Simulation summary

Crystal  Symmetry  Functional  Computed band gap E_g [eV]
SnGeO4  #31  PBE0@PBE  3.11